1. Ca-Ir-In-Sn compound CaIrInSn (Amm2): r²SCAN compression modulus 81 GPa